DFT results

Crystal & Symmetry & Case & Theory & Remark & Result \\
\hline
fluorinated anatase TiO2 (001) surface bearing 4.7 terminal F/nm² & - & 1.28 nm² cell & r²SCAN+rVV10 & - & E_HOMO of the slab's top half (vs. vacuum level) -8.92 eV; lowest empty level of the top half of the slab, measured from vacuum -6.04 eV \\
BiSbTe3 & P2/m & interstitial H, an ordered alloy & r²SCAN+rVV10 with HSE06 band edges & an unsure finite-size correction; a charge may not be stable; a lower state may be missing; spin-orbit coupling matters here, and is left out; this method missed its lab check & transition level (+/−) above Ev 0.52 eV; transition level (+/−) below Ec 0.08 eV \\
amorphous Ga-Zn-O with Ga:Zn = 5:1 & - & Ga atom (with a share of the trapped electrons; neighbours O at 1.84, 1.91 and 2.00 Å; nearest metal Ga at 2.52 Å; 1.21 Å from the defect) at an O vacancy (charge 0; the missing O was bonded to 2 Ga and 1 Zn; nearest metals Ga at 1.2 Å, Ga at 1.6 Å, Zn at 2.5 Å, Ga at 3.1 Å and Ga at 3.3 Å) & r²SCAN ΔSCF & not checked against measurements; a learned potential made the glass & EB(Ga 2p) − ⟨EB(Ga 2p, defect-free film)⟩ -0.35 eV \\
ζ-niobium pentoxide & - & Ta in an interstitial position & HSE & a lower state may be missing; spin-orbit coupling matters here, and is left out; less sure for a partly filled d or f shell; an unsure finite-size correction; the host's gap is unsure; the guest may have taken a host atom's site; this method missed its lab check & transition level (5+/3+) below Ec 0.59 eV \\
gas-phase dissociative ionization e⁻ + Ga(OH)(Me-amd)2 → Ga(OH)(Me-amd) + Me-amd⁺ (rearranged) + 2 e⁻ & - & Me-amd: N,N'-dimethylacetamidinato & ωB97M-V//ωB97X-D3(BJ) & not checked against measurements & reaction threshold energy from thermochemistry at 0 K 11.88 eV \\
amorphous In-Ga-Zn-O (In:Ga:Zn = 1:4:1) & - & Ga atom (with a share of the trapped electrons; neighbours O at 1.90, 1.95 and 1.97 Å; nearest metal Ga at 2.46 Å; 1.67 Å from the defect) at an O vacancy (charge 0; the missing O was bonded to 3 Ga; nearest metals Ga at 1.4 Å, Ga at 1.7 Å, Ga at 2.0 Å, Ga at 3.3 Å and Ga at 3.7 Å) & LAK ΔSCF on r²SCAN geometries & not checked against measurements; a learned potential made the glass; includes a lasting rearrangement of the glass & EB(Ga 2p) − ⟨EB(Ga 2p, defect-free film)⟩ 0.16 eV \\
the aqueous equilibrium [Co(C2O4)(H2O)4]⁺ + C2O4²⁻ ⇌ [Co(C2O4)2(H2O)2]⁻ + 2 H2O & - & ligand, in any protonation state: oxalate & LC-ωPBE-D3(BJ)/SMD//B3LYP-D4 with no outer waters & the same calculation in ωB97M-V/SMD missed its lab check; the method's mean absolute error on like measurements is 10.4 log units & log K for binding at 25 °C 23.6 \\
AlMo3 & Pm-3n, cubic & Mg atom occupying a Mo lattice site, rich limits set by the pure elements or spontaneous vacancies, ignoring other compounds & optB86b-vdW on r²SCAN geometries & not checked against measurements & solution energy of Mg under Mo-rich conditions, relative to bulk Mg 1.81 eV; solution energy of Mg under Al-rich conditions, relative to bulk Mg 1.50 eV \\
polar orthorhombic (Pca21) HfO2 with Ti on 6.25% of the cation sites & - & (001) film at +2% biaxial strain, one quasi-random Hf30Ti2O64 cell, uniform polarization reversal with oxygen crossing the cation planes, through Pbcm & r²SCAN+rVV10 & - & mean anion displacement relative to the cations 0.752 Å; effective charge of an anion over its travel -2.09 e \\
hydroxylated α-Al2O3(0001) surface with 15.3 bridging OH groups per nm² & - & band of the Al-O stretch of OH bonded to two Al and Hf (the higher in wavenumber of 2 such; one mode per cell) at the reacting site after the step O-H* + O-HfCl3* → (O)2HfCl2* + HCl (earlier: HfCl4 binds at O-H and loses Cl as HCl), 1.4 nm² cell & rev-vdW-DF2 & such values missed their lab check in r2SCAN+rVV10; the product may have lower forms; less sure, as it couples to atoms that were held & ν̃_harm 678 cm-1 \\
GeTe & R3m & polar rhombohedral structure, in tension along [10-11], other stresses relaxed & RPBE & not checked against measurements; the functionals may not fail in the same way & ε_eng at peak tensile stress 8.8 % \\
gallium arsenide (GaAs) & F-43m, cubic & Sn on the Ga sublattice at the As-terminated core of the Frank partial dislocation of vacancy character, Burgers vector 1/3⟨111⟩, line along ⟨110⟩, fault plane (111), lowest core structure found, one defect per 16.0 Å of line & r²SCAN & - & nearest-neighbour distance of Sn in the bulk, charge state +1 2.60 Å; net charge on the tin atom from Löwdin population analysis, for the bulk defect with total charge +1 0.50 e \\
monoclinic zirconia & P2_1/c, monoclinic & Fe atom occupying a Zr lattice site, net spin 4 μB at charge 0 and 5 μB at charge -1 & r²SCAN & the spin is unsure; from an extrapolated curve; such barriers missed their lab check, and real ones can be far lower & Eb,n (classical, CC diagram, q = 0 before capture) 1.02 eV; Marcus electron-capture barrier, q = 0 1.49 eV \\
ordered Hf0.5Zr0.5O2 & Pc, monoclinic & Si–vacancy complex (Si_Hf–v_O), polar orthorhombic phase, Hf and Zr in alternate (001) planes, charge -1, at a 3-fold site of O, C1 symmetry, atom: the defect's Si, with 2 O as neighbours & PBEsol at r²SCAN's lattice & - & largest wavenumber from the one-atom partial Hessian (rest of the lattice frozen) 423 cm-1 \\
diamond cubic Si & Fd-3m & Te on Si's site next to interstitial F, charge 0, spin 1/2, about C3v symmetry, nucleus: Si with 4 Si at 2.35 to 2.36 Å, 5.79 Å from the atom with the most spin, mean of 6 alike & r²SCAN on HSE06 geometries & the cell is far too small for this state; sensitive to the k-mesh; the isotropic part lacks core polarization & isotropic part of the ²⁹Si hyperfine tensor -17.3 MHz; ²⁹Si anisotropic HFCC A_aniso (A∥ = A_iso + 2A_aniso) -0.38 MHz \\
monoclinic hafnium oxide & P2_1/c, monoclinic & C–Zr complex (C_O–Zr_Hf), charge -1, spin 1/2, on the O site with 4 Hf at a mean 2.20 Å, about C1 symmetry, nucleus: O with 4 Hf at 2.15 to 2.23 Å, 2.68 Å from the atom with the most spin & HSE & this charge is never the stable one & atomic p spin population ρp (PAW sphere) 0.024 electrons \\